Simulation summary

crystal  case  functional  remark  result
N vacancy near the interface of a SiO2 layer on top of Si3N4  5.0 Å into the amorphous Si3N4 from interface 2, at a site bonded to 3 Si  HISS  one site in one model; not converged with the cell's size; the same calculation in HSE06 missed its lab check  effective correlation energy U (charge -1) 3.49 eV; effective correlation energy U (charge -2) 0.49 eV
O_i in a-In-Ga-Zn-O (In:Ga:Zn = 1:3:6)  at a site where it rests at charge 0 as a peroxide ion, with O bonded to Ga at 1.92 Å, Zn at 2.23 Å, and O bonded to Ga at 1.92 Å, Ga at 1.94 Å  DD-PBE0  a learned potential made the glass; not checked against measurements, and a related check on crystals missed; a single hole may be bound too weakly; one site in one model; a lower form of another sort isn't counted  effective correlation energy U -1.13 eV
V_O centre in the near-interface region of the SiO2/4H-SiC(1-100) system  4.6 Å into the amorphous SiO2 from interface 2, at a site bonded to 2 Si  TASK  one site in one model; the same calculation in HSE06 missed its lab check  effective correlation energy U (charge 0) 1.48 eV; effective correlation energy U (charge -1) 0.45 eV
an interstitial O2 molecule in amorphous In-Ga-Zn oxide (In:Ga:Zn = 2:1:3)  mean over sites beside voids  DD-PBE0  a learned potential made the glass; not checked against measurements, and a related check on crystals missed  effective correlation energy U 0.15 eV
O interstitial in amorphous InGaZnO4 (cooling rate 3 K/ps)  at a site where it rests at charge 0 as a peroxide ion, with O bonded to Ga at 1.98 Å, In at 2.39 Å, In at 2.48 Å, and O bonded to Zn at 2.09 Å, Zn at 2.12 Å, Ga at 2.13 Å  HSE06 (relaxed in HSE06)  a learned potential made the glass; not checked against measurements, and a related check on crystals missed; one site in one model; includes a lasting rearrangement of the glass  effective correlation energy U -0.97 eV
interstitial O in amorphous In-Ga oxide (In:Ga = 3:1)  mean over sites  HSE06 (relaxed in HSE06)  a learned potential made the glass; not checked against measurements, and a related check on crystals missed  effective correlation energy U -0.94 eV
O_i in a-In-Ga-O (In:Ga = 1:5)  at a site where it rests at charge 0 as a peroxide ion, with O bonded to Ga at 1.91 Å, Ga at 2.04 Å, and O bonded to Ga at 2.08 Å, Ga at 2.21 Å  DFT-HSE06  a learned potential made the glass; not checked against measurements, and a related check on crystals missed; a single hole may be bound too weakly; one site in one model; includes a lasting rearrangement of the glass  effective correlation energy U -0.70 eV
nitrogen incorporated in place of oxygen in an amorphous In-Ga-O network (In-to-Ga ratio of 1 to 2)  at an O site originally bonded to Ga at 1.79 Å, Ga at 1.83 Å  DFT-r2SCAN  a learned potential made the glass; not checked against measurements, and a related check on crystals missed; a single hole may be bound too weakly; one site in one model  effective correlation energy U 0.18 eV
V_O near the interface of orthorhombic Hf0.5Zr0.5O2 with its (100) face on amorphous SiO2  3.0 Å into the amorphous SiO2 from interface 1, at a site bonded to 2 Si  TASK  one site in one model; the same calculation in HSE06 missed its lab check  effective correlation energy U (charge +1) 0.09 eV
N on O's site in amorphous In-Ga-Zn oxide (In:Ga:Zn = 10:1:1)  at an O site originally bonded to Zn at 2.03 Å, In at 2.13 Å, In at 2.16 Å, In at 2.37 Å  DFT-r2SCAN  a learned potential made the glass; not checked against measurements, and a related check on crystals missed; a single hole may be bound too weakly; one site in one model; includes a lasting rearrangement of the glass  effective correlation energy U -0.16 eV
missing O atom near the interface of amorphous Al2O3 with amorphous InGa3Zn2O8  4.0 Å into the amorphous InGa3Zn2O8 from interface 1, at a site bonded to 2 Ga + 1 In  TASK  one site in one model; a nearby site is lower; a lower state of another sort isn't counted; not converged with the cell's size; a lower structure may be missing; the same calculation in HSE06 missed its lab check  effective correlation energy U (charge +1) -0.63 eV
O_i in a-In-Ga-Zn-O (In:Ga:Zn = 1:3:2)  at a site where it rests at charge 0 as a peroxide ion, with O bonded to Ga at 1.92 Å, Zn at 2.12 Å, and O bonded to Ga at 1.89 Å, Zn at 2.00 Å  HISS  a learned potential made the glass; not checked against measurements, and a related check on crystals missed; a single hole may be bound too weakly; one site in one model  effective correlation energy U -0.87 eV
V_Ge near the fully strained Si0.5Ge0.5/Si(001) heterointerface  4.9 Å into the Si0.5Ge0.5 from interface 1, at a site bonded to 2 Ge + 2 Si  HISS  one site in one model; the same calculation in HSE06 missed its lab check  effective correlation energy U (charge -1) 0.28 eV
missing O atom near the interface of amorphous HfO2 with amorphous InGa3Zn2O8  2.0 Å into the amorphous HfO2 from interface 2, at a site bonded to 3 Hf  DFT-HSE06  one site in one model; not converged with the cell's size; a charge may be bound only by the small cell; a lower structure may be missing; this method missed its lab check  effective correlation energy U (charge +1) -0.08 eV
V_O defect in the interface region of Si4O5N2 on Si(001)  3.4 Å into the amorphous Si4O5N2 from interface 2, at a site bonded to 2 Si  HISS  one site in one model; the same calculation in HSE06 missed its lab check  effective correlation energy U (charge +1) -1.15 eV
nitrogen incorporated in place of oxygen in an amorphous In-Ga-O network (In-to-Ga ratio of 2 to 1)  at an O site originally bonded to In at 2.08 Å, In at 2.14 Å, In at 2.15 Å, In at 2.40 Å  DFT-r2SCAN  a learned potential made the glass; not checked against measurements, and a related check on crystals missed; a single hole may be bound too weakly; one site in one model  effective correlation energy U 0.76 eV
missing O atom near the interface of amorphous HfO2 with amorphous InGaZnO4  1.4 Å into the amorphous InGaZnO4 from interface 1, at a site bonded to 1 Ga + 2 Zn  DFT-r2SCAN  one site in one model; includes a wider rearrangement of the stack; the carrier is trapped on other atoms nearby; not converged with the cell's size; a lower structure may be missing; the same calculation in HSE06 missed its lab check  effective correlation energy U (charge +1) -3.57 eV
N on O's site in amorphous In-Ga-Zn oxide (In:Ga:Zn = 2:3:1)  at an O site originally bonded to Ga at 1.86 Å, In at 2.05 Å, Ga at 2.23 Å  DFT-r2SCAN  a learned potential made the glass; not checked against measurements, and a related check on crystals missed; a single hole may be bound too weakly; one site in one model; may include the glass's own relaxation  effective correlation energy U -0.23 eV
nitrogen incorporated in place of oxygen in an amorphous In-Ga-O network (In-to-Ga ratio of 1 to 1)  at an O site originally bonded to Ga at 1.81 Å, In at 2.05 Å, In at 2.21 Å  HISS  a learned potential made the glass; not checked against measurements, and a related check on crystals missed; a single hole may be bound too weakly; one site in one model  effective correlation energy U 0.21 eV
interstitial H near the interface of pseudomorphic Ge on Si(001)  2.7 Å into the Si from interface 1, bonded to 1 Ge + 1 Si at charge +1, bonded to 1 Si at charge -1  DFT-HSE06  one site in one model; its depth differs with its charge; this method missed its lab check  effective correlation energy U (charge 0) -0.57 eV
interstitial O near the interface of HfO2/SiO2 on Si(001)  1.1 Å into the amorphous SiO2 from interface 1, the upper (001) face of Si against SiO2, bonded to 2 Si at charge 0, bonded to 2 Si at charge -2  DFT-r2SCAN  one site in one model; the defect moves or rebonds away from this site; not converged with the cell's size; its depth differs with its charge; the same calculation in HSE06 missed its lab check  effective correlation energy U (charge -1) -8.71 eV
hydrogen interstitial near the heterointerface of an amorphous SiO2 film on amorphous InGaZnO4  1.9 Å into the amorphous InGaZnO4 from interface 2, bonded to 1 O at charge +1, bonded to 1 O at charge -1  DFT-r2SCAN  one site in one model; the H stays a proton, with its electrons on the stack's own atoms; the same calculation in HSE06 missed its lab check  effective correlation energy U (charge 0) -1.90 eV
N occupying the oxygen site in amorphous 3:1:1 In-Ga-Zn oxide  at an O site originally bonded to Ga at 2.00 Å, In at 2.19 Å, In at 2.32 Å, In at 2.34 Å  DD-PBE0  a learned potential made the glass; not checked against measurements, and a related check on crystals missed; a single hole may be bound too weakly; one site in one model  effective correlation energy U -0.20 eV
V_O defect in the interface region of HfO2 on Si(001)  2.6 Å into the amorphous HfO2 from interface 2, the lower (001) face of Si against HfO2, at a site bonded to 3 Hf  DFT-r2SCAN  one site in one model; a lower structure may be missing; the same calculation in HSE06 missed its lab check  effective correlation energy U (charge +1) 0.29 eV
interface model 2 of SiO2 on Si(110)  Si dangling bond (backed by three Si, a centre of the Pb family) near the interface, 2.2 Å into the Si from interface 2  DFT-r2SCAN  one site in one model; the same calculation in HSE06 failed its lab check  effective correlation energy U (charge 0) 0.63 eV
missing O atom near the interface of amorphous HfO2 with amorphous InGaZn4O7  6.6 Å into the amorphous InGaZn4O7 from interface 2, at a site bonded to 1 Ga + 1 In + 2 Zn  DFT-HSE06  one site in one model; a lower structure may be missing; this method missed its lab check  effective correlation energy U (charge +1) -1.17 eV
V_N near the Si3N4/GaN interface on the polar faces of GaN  1.2 Å into the amorphous Si3N4 from interface 1, the Ga face, (0001), of GaN against Si3N4, at a site bonded to 1 Ga + 2 Si  DFT-r2SCAN  one site in one model; the same calculation in HSE06 missed its lab check  effective correlation energy U (charge +2) -0.51 eV; effective correlation energy U (charge +1) 2.14 eV; effective correlation energy U (charge 0) 0.18 eV
O_i in a-In-Ga-Zn-O (In:Ga:Zn = 3:2:1)  at a site where it rests at charge 0 as a peroxide ion, with O bonded to Ga at 1.93 Å, In at 2.28 Å, and O bonded to In at 2.25 Å  DFT-HSE06  a learned potential made the glass; not checked against measurements, and a related check on crystals missed; a single hole may be bound too weakly; one site in one model; includes a lasting rearrangement of the glass; a lower form of another sort isn't counted  effective correlation energy U -1.91 eV
oxygen vacancy near the interface of (0001)-oriented Al0.25Ga0.75N with Al2O3  3.2 Å into the amorphous Al2O3 from interface 2, the N face, (000-1), of Al0.25Ga0.75N against Al2O3, at a site bonded to 3 Al  DFT-HSE06  one site in one model; includes a wider rearrangement of the stack; not converged with the cell's size; a lower structure may be missing; this method missed its lab check  effective correlation energy U (charge +1) 0.61 eV
an O vacancy near the interface of monoclinic HfO2(001) on amorphous SiO2  5.9 Å into the monoclinic HfO2 from interface 1, at a site bonded to 3 Hf  TASK  one site in one model; the same calculation in HSE06 missed its lab check  effective correlation energy U (charge +1) 0.49 eV; effective correlation energy U (charge 0) 1.37 eV; effective correlation energy U (charge -1) 0.08 eV
molecular O2 interstitial defect in amorphous InZnO (In/Zn = 1/3)  at a site beside a void where it rests at charge 0 as a triplet O2 molecule, with O bonded to no metal, and O bonded to Zn at 2.27 Å  DFT-HSE06  a learned potential made the glass; not checked against measurements, and a related check on crystals missed; one site in one model; includes a lasting rearrangement of the glass  effective correlation energy U 0.75 eV
oxygen interstitial near the heterointerface of an amorphous HfO2 film on amorphous In3GaZn2O8  2.8 Å into the amorphous HfO2 from interface 1, bonded to 3 Hf + 1 O at charge +2, bonded to 3 Hf at charge -2  DFT-r2SCAN  one site in one model; includes a wider rearrangement of the stack; the defect moves or rebonds away from this site; the same calculation in HSE06 missed its lab check  effective correlation energy U (charge -1) -0.18 eV